First-principles data

thermal ALD of TiSi$_2$ on Si-terminated C54 TiSi$_2$(111) using Ti(C$_6$H$_6$)$_2$ followed by Si$_3$H$_8$, doses: 10 Pa for 2 s then 100 Pa for 10 s, with 5 s purges by a mean-field microkinetic model on rev-vdW-DF2 (worse than guessing on published processes) (remark: this model missed its lab check; the model has no sink for the precursor's carbon, so any that stays limits growth; saturation is unsure, as dense layers rebuild the surface; no growth of TiSi2, with solid SiC favoured; that may be false, as this functional puts deposition too far uphill; not yet steady) -> net Si growth per cycle at 200 °C 0.019 atoms/nm², net Ti growth per cycle at 200 °C 0.0097 atoms/nm²
thermal atomic layer deposition of TaSi$_2$ from Ta(CH$_3$O)$_5$ followed by SiH$_3$N(CH$_3$)$_2$ on the Si-terminated TaSi$_2$(10-12) surface, doses: 10 Pa for 2 s then 100 Pa for 10 s, with 5 s purges by a mean-field microkinetic model on optB88-vdW//rev-vdW-DF2 (worse than guessing on published processes) (remark: this model missed its lab check; growth from the precursor alone may be false; the model has no sink for the precursor's carbon, so any that stays limits growth; saturation is unsure, as dense layers rebuild the surface; no growth of TaSi2, with solid SiC favoured; that may be false, as this functional puts deposition too far uphill; not yet steady) -> net Si growth per cycle at 100 °C 0.00 atoms/nm², net Ta growth per cycle at 100 °C 0.00 atoms/nm²